Simulation summary

monoclinic sodium cobalt oxide (Na2CoO3) (Cc) was studied in DFT-r2SCAN, where its formation energy equals -1.44 eV/atom.
orthorhombic neodymium indium antimonide (NdInSb2) (C2221) was studied in r²SCAN+rVV10, where its formation energy equals -0.77 eV/atom.
tetragonal AlAgSiS4 (I-4) was studied in DFT-r2SCAN, where its formation energy equals -0.84 eV/atom.
Na2HgS2 (I4/mmm) was studied in DFT-r2SCAN, where its formation energy equals -0.89 eV/atom.
Within r²SCAN+rVV10, tetragonal mercury arsenide (HgAs2) (I4122) is found to have a formation energy of 0.04 eV/atom.
Within DFT-r2SCAN, orthorhombic rubidium nickel phosphide (Rb2NiP2) (Cmcm) is found to have a formation energy of -0.31 eV/atom.
Within r²SCAN+rVV10, monoclinic TlCuSeO5H (P21/m) is found to have a formation energy of -0.89 eV/atom.
Within r²SCAN+U, BiCoF6 (P2/c) is found to have a formation energy of -2.33 eV/atom.
Within r²SCANh, tetragonal cadmium gallium aluminum sulfide (Cd4Ga3Al5S16) (I-4) is found to have a formation energy of -1.07 eV/atom.
monoclinic ScO2H2Br (P21/c) was studied in r²SCAN+rVV10, where its formation energy equals -2.07 eV/atom.
Within r²SCAN+rVV10, tetragonal TlFr4IBr4 (P4mm) is found to have a formation energy of -1.73 eV/atom.
Within r²SCAN+rVV10, triclinic Al(OH)F2·H2O (P-1) is found to have a formation energy of -2.22 eV/atom.